Simulation summary

Within DFT-PBEsol, randomly placed Zr atoms on Cu sites in Cu (space group Fm-3m) (12.0 per 100 lattice sites) is found to have a minimum interatomic distance r_min for Zr-Zr pairs of 2.65 Å, a shortest Zr–Cu distance of 2.53 Å and a minimum interatomic distance r_min for Cu-Cu pairs of 2.33 Å.
Within DFT-PBEsol, a random distribution of Zr on the Al sublattice of NiAl (space group #221) (concentration 6% on the aluminum sublattice, 2.8 per 100 sites overall) is found to have a minimum interatomic distance r_min for Zr-Zr pairs of 2.98 Å, a shortest Zr–Al distance of 2.83 Å, a shortest Zr–Ni distance of 2.53 Å, a minimum interatomic distance r_min for Al-Al pairs of 2.75 Å, a shortest Al–Ni distance of 2.42 Å and a minimum interatomic distance r_min for Ni-Ni pairs of 2.71 Å.
Within DFT-PBEsol, a random distribution of Zr on the Al sublattice of Al (space group #225) (2.9 defects per 100 lattice sites) is found to have a minimum interatomic distance r_min for Zr-Zr pairs of 2.94 Å, a shortest Zr–Al distance of 2.82 Å and a minimum interatomic distance r_min for Al-Al pairs of 2.77 Å.